First-principles data

GeBi2Se4 (R3m); DFT-LDA; hole mass (harmonic mean over directions) 0.481 m_e
Fe2Mn (I4/mmm), (001) slab, 21.1 Å film; GGA-PBEsol (remark: doubtful); net moment 0.7 μB/atom
LuIn2GaO6 (R3), neutral Lu self-interstitial, 40-atom cell, from the pure elements; PBE+D4 (remark: doubtful: it includes the strain energy of another functional's geometry); defect formation energy 0.2 eV
Bi2GeO5 (Cmc21), neutral Bi vacancy, 32-atom cell, from the pure elements; GGA-PBEsol; defect formation energy 6.7 eV
IrCuAl2, slab cut parallel to the (110) plane, about 8 Å thick, with Ti for the outermost Al; GGA-PBE; density of states within about 0.2 eV of the Fermi level 0.622 states/eV per atom; spin polarisation near the Fermi level 3.20 %; largest spin moment on one atom 0.042 μB
monoclinic zirconium(IV) oxide, neutral vacant O site (4-fold site), 24-atom cell, O-rich; GGA-PBE; defect formation energy 6.0 eV
TaNb2CN2 (Imm2), (010) surface, 4.4 Å film; PET-MAD-S 1.6 (machine-learned potential); surface energy 1.4 J/m2
hexagonal trirubidium antimonide, (0001) slab, 16.7 Å film; GGA-PBEsol; ionization energy 2.1 eV; vs lab value: Rb3Sb (P63/mmc): ionisation energy = 2.2 eV (film, effective photoemission threshold of photocathode)
Al3NPAs (Imm2), (010) slab, 5.5 Å film; r²SCAN; calculated smallest direct gap 0.686 eV
ordered Hf0.5Ti0.5Si (Pmn21); GGA-PBEsol; density of states within about 0.2 eV of the Fermi level 0.272 states/eV per atom
Cd2SSe (P3m1), neutral Se-on-S antisite (site 2 of 2), 32-atom cell, from the pure elements; GGA-PBEsol; defect formation energy 0.1 eV
K (Im-3m), (001) surface, 13.0 Å film; DFT-LDA; work function 1.1 eV; vs lab value: K (Im-3m): work function = 2.2 eV (approximate value, photoelectric)
BN (P-6m2), O substituting for N (site 1 of 2), 1 in 18; rev-vdW-DF2; lattice constant a 2.511 Å; lattice constant c 6.407 Å; mean distance from the doped site to its 3 nearest neighbours 1.496 Å; change in volume per atom -1.065 %
Ga2AlP2As (Imm2), (010) slab, 3.9 Å film; GGA-PBE; electron affinity 3.7 eV
ZrPt, (001) film, about 8 Å thick, with Al for the outermost Pt; GGA-PBEsol; mean distance to the nearest neighbour 2.730 Å; height between the outermost atoms 6.780 Å; distance from a replaced site to the nearest atom of the rest of the film 2.755 Å
Si3C (P-4m2); GGA-PBEsol; volume 15 Å³/atom
Sn3PtSe4S4 (C2/m); GGA-PBEsol; energy of mixing from Sn3PtS8 and Sn3PtSe8 in the R-3m structure 6.796 meV/atom
Ge2BiSbTe5 (Cm), (010) slab, 12.3 Å film; GGA-PBE; electron affinity 4.0 eV
Zn4SO3 (P-43m); PET-OMAD-S+D3(BJ) (machine-learned potential); bulk modulus 127 GPa
Li2N2S3O3 (C2); revPBE+D3(BJ) (remark: doubtful); mean electron mass 1.20 m_e
LuAl3 (P63/mmc); PET-MAD-S 1.6 (machine-learned potential); volume 18 Å³/atom
MgTiCo6C2 (P4/mmm), neutral Ti-on-Mg antisite defect, 40-atom cell, from the pure elements; r²SCAN (remark: doubtful: it includes the strain energy of another functional's geometry); defect formation energy -0.8 eV
ordered MgSn0.5Si0.5N2 (C2), neutral Mg-on-Si antisite defect, 32-atom cell; GGA-PBEsol (remark: doubtful); net spin moment of the cell 2 μB
CdHgSSe (P3m1); Stillinger-Weber (force field); bulk modulus 59 GPa
CsGaS2-mC16, (001) slab, 8.3 Å film; r²SCAN; surface energy 0.4 J/m2
elemental rhodium (Fm-3m), (001) slab, 5.7 Å film; DFT-LDA (remark: doubtful: it includes the strain energy of another functional's geometry); surface energy 3.0 J/m2
ordered Sn0.5Ge0.5O2 (Cmmm), (010) slab, 9.8 Å film; DFT-LDA; ionization energy 7.5 eV
SrBiS2F, sheet; rev-vdW-DF2; electron affinity 4.5 eV
TiRu2Cu (P4/mmm); DFT-LDA; calculated band gap 0.0 eV
SrSnMoO6 (P312), neutral Sn self-interstitial, 27-atom cell; GGA-PBEsol; calculated widest gap near the Fermi level 1.258 eV; calculated gap between filled and empty levels 0.084 eV
galena (lead monosulfide); GGA-PBEsol; calculated widest gap near the Fermi level 0.333 eV; calculated gap between filled and empty levels 0.333 eV; vs lab value: band gap = 0.41 eV (cubic, 298 K)
Nb2WMo2 (Fmm2); MACE-MPA-0 (machine-learned potential); volume 17 Å³/atom